Formula, Space group, Functional, Modulus of rigidity (G) [GPa], Elastic modulus (E) [GPa]
Mo3N2, "P63/mmc, no. 194", r2SCAN meta-GGA, 137, 363